Calculated properties

compound; symmetry; case; functional; remark; principal ³⁹K hyperfine value (smallest in size) [MHz]; principal ³⁹K hyperfine value (middle in size) [MHz]; principal ³⁹K hyperfine value (largest in size) [MHz]
wurtzite GaN; P63mc; K on Ga's site, charge -1, spin 1/2, about Cs symmetry, nucleus: K with 5 N at 2.33 to 3.12 Å, part of the defect, 2.33 Å from the atom with the most spin; HSE; the isotropic part lacks core polarization; 5.52; 5.52; 25.6